First-principles data

Within PET-OMat-S (machine-learned potential), neutral niobium on the molybdenum site in NbMoCN (P3m1) (36-site supercell, all Δμ = 0 relative to the elemental phases) is found to have a formation energy of -0.65 eV. The neutral zirconium vacancy (site 2 of 3) in Zr₃PtS₄Te₄ (Pm) (24-site supercell, all Δμ = 0 relative to the elemental phases) was studied in r²SCAN+rVV10 (remark: doubtful: it includes the strain energy of another functional's geometry), where its formation energy equals 6.00 eV. Within DFT (LDA), neutral iodine on the bromine site in Cs₂IBr (I4/mmm) (in-plane strain: -0.8% biaxial, plane: (001), cell size: 32 atoms, μi = μi(pure element)) (remark: doubtful: it includes the strain energy of another functional's geometry) is found to have a formation energy of 0.29 eV. Within DFT (r2SCAN), the neutral tungsten vacancy in MnP-type WP (Pnma) (32-atom supercell, P-rich conditions) (remark: doubtful: it includes the strain energy of another functional's geometry) is found to have a formation energy of 0.23 eV. A neutral O vacancy (next to 2 Sb and 1 Zn) in ZnSb2O4 (P42/mbc) (28-atom cell, from the pure elements) was studied in DFT-PBE, where its formation energy equals 3.34 eV. The neutral titanium vacancy (site 2 of 3) in Ti₃IrSi₄ (Pm) (32-site supercell, all Δμ = 0 relative to the elemental phases) was studied in DFT-PBEsol, where its formation energy equals 1.64 eV. Within r²SCAN+D3(BJ)-ATM, the neutral hafnium vacancy in HfZr₂TiO₈ (I4̄) (48-site supercell, all Δμ = 0 relative to the elemental phases) is found to have a formation energy of 17.41 eV. A neutral Ga-on-In antisite (site 3 of 3) in InGaSe2 (P3m1) (36-atom cell, from the pure elements) was studied in MACE-MPA-0+D3(BJ) (machine-learned potential), where its formation energy equals -0.28 eV. Within DFT-PBE, the neutral carbon vacancy (site 3 of 3) in Zr₄MoC₅ (R3̄m) (30-site supercell, all Δμ = 0 relative to the elemental phases) is found to have a formation energy of -0.72 eV. Within DFT (r2SCAN), a neutral N vacancy (site 2 of 4) in Ta3Nb5N8 (Pm) (32-atom cell, from the pure elements) (remark: doubtful: it includes the strain energy of another functional's geometry) is found to have a formation energy of 3.09 eV. The neutral oxygen vacancy (next to 1 Si and 2 Sn) in Sn₂SiGeO₈ (Immm) (24-site supercell, all Δμ = 0 relative to the elemental phases) was studied in revTPSS, where its formation energy equals 3.91 eV. A neutral Sn interstitial in HgSnNP (P3m1) (36-atom cell, from the pure elements) was studied in optB88-vdW (remark: doubtful: it includes the strain energy of another functional's geometry), where its formation energy equals 0.51 eV. Within SevenNet-l3i5 (machine-learned potential), neutral lithium in an interstitial position in In₄AlAsP₄ (Cm) (30-site supercell, all Δμ = 0 relative to the elemental phases) is found to have a formation energy of -0.46 eV. Within MACE-MPA-0 (machine-learned potential), the neutral germanium vacancy in phenacite-type Ge₃N₄ (28-atom supercell, Ge-rich conditions) is found to have a formation energy of 8.64 eV. Within rVV10, neutral hydrogen in an interstitial position in C (Fmmm) (48-site supercell, all Δμ = 0 relative to the elemental phases) (remark: doubtful) is found to have a formation energy of 2.23 eV. Within DFT-PBE, the neutral oxygen vacancy (site 1 of 5) in K₂TaNbO₆ (Pm) (30-site supercell, all Δμ = 0 relative to the elemental phases) (remark: doubtful: it includes the strain energy of another functional's geometry) is found to have a formation energy of 5.36 eV. Within DFT-PBEsol, a neutral S vacancy (3-fold site) in Cs4Au6S5 (P31m) (30-atom cell, from the pure elements) is found to have a formation energy of 1.56 eV. Within DFT-PBEsol, neutral fluorine in an interstitial position in Ga₂InN₃ (P3̄m1) (24-site supercell, all Δμ = 0 relative to the elemental phases) is found to have a formation energy of 1.77 eV. The neutral carbon vacancy (next to 6 Hf) in HfTaC₂ (R3̄m) (32-site supercell, all Δμ = 0 relative to the elemental phases) was studied in DFT-PBEsol, where its formation energy equals 1.54 eV. A neutral Se vacancy in Sc2O2Se (I4/mmm) (45-atom cell, from the pure elements) was studied in DFT-PBEsol (remark: doubtful: it includes the strain energy of another functional's geometry), where its formation energy equals 3.58 eV. The neutral titanium vacancy in HfZrTiN₃ (P3m1) (24-site supercell, all Δμ = 0 relative to the elemental phases) was studied in DFT-PBE (remark: doubtful: it includes the strain energy of another functional's geometry), where its formation energy equals 3.02 eV. Within DFT-PBEsol, neutral silicon on the magnesium site (site 2 of 2) in Mg₂GeSiO₆ (R3) (40-site supercell, all Δμ = 0 relative to the elemental phases) is found to have a formation energy of 5.67 eV. A neutral Pt-on-Al antisite (10-fold site) in PtCuAl4 (R-3m) (24-atom cell, from the pure elements) was studied in optB88-vdW (remark: doubtful: it includes the strain energy of another functional's geometry), where its formation energy equals -0.17 eV. Within DFT-PBEsol, neutral boron in an interstitial position in Pt₂Sn₃ (P6₃/mmc) (30-atom supercell, Sn-rich conditions) is found to have a formation energy of 2.33 eV. A neutral native platinum interstitial in PtTe (R3̄m) (28-atom supercell, Te-rich conditions) was studied in PET-OMat-S (machine-learned potential), where its formation energy equals 1.41 eV. The neutral cadmium vacancy (site 2 of 2) in MgCdZnO₃ (Cm) (36-site supercell, all Δμ = 0 relative to the elemental phases) was studied in MACE-MPA-0 (machine-learned potential), where its formation energy equals 3.50 eV. Within DFT (LDA), a neutral native aluminum interstitial in Al₅Sb₄Bi (I4̄m2) (50-site supercell, all Δμ = 0 relative to the elemental phases) (remark: doubtful: it includes the strain energy of another functional's geometry) is found to have a formation energy of 1.51 eV. Neutral tellurium on the sulfur site in Ga₂TeS (P6̄m2) (+1.5% biaxial strain in the (0001) plane of the ordered structure, 32-atom supercell, referenced to the pure elements) was studied in PBE+D3(BJ), where its formation energy equals 0.58 eV. Within DFT-PBE, the neutral nitrogen vacancy (site 5 of 8) in GeSi₂N₄ (Pm) (28-site supercell, all Δμ = 0 relative to the elemental phases) (remark: doubtful: it includes the strain energy of another functional's geometry) is found to have a formation energy of 4.12 eV. A neutral Mg vacancy in MgSiO3 (C2/m) (30-atom cell, from the pure elements) was studied in DFT-PBEsol, where its formation energy equals 7.77 eV. Within RPBE, a neutral Ge vacancy in Ge3Si3N8 (P-6) (28-atom cell, from the pure elements) (remark: doubtful: it includes the strain energy of another functional's geometry) is found to have a formation energy of 8.52 eV. Neutral indium on the aluminum site in InAlSb₂ (P4̄m2) (32-site supercell, all Δμ = 0 relative to the elemental phases) was studied in MACE-MPA-0 (machine-learned potential), where its formation energy equals 0.10 eV.